formula  space group  case  functional  theoretical E$_{g}$ [eV]
ZrICl  C2/m, monoclinic  free-standing 2D crystal, 1-layer slab  HISS  1.35